Computed values

When the loss of one H atom from adsorbed CH3CH(CH2)OH to the Rh(111) surface, leaving CH3C(CH2)OH* and H* is calculated with optB88-vdW//rev-vdW-DF2 (remark: not checked against measurements), the reaction energy (each species adsorbed separately) is -0.26 eV.
When the reaction Ge-H* + SiH3Me → Ge-SiH2Me* + H2 (SiH3Me = methylsilane) on Ge(100)-(2×1):H with one H per dimer atom (1.28 nm² supercell) is calculated with rev-vdW-DF2//r2SCAN+rVV10 (remark: not checked against measurements; other bonds change too), the reaction energy (from the separated reactants to the adsorbed products) is -0.43 eV, the reaction energy (from the separated reactants to the separated products) is -0.38 eV and the desorption energy of the gaseous product is 0.04 eV.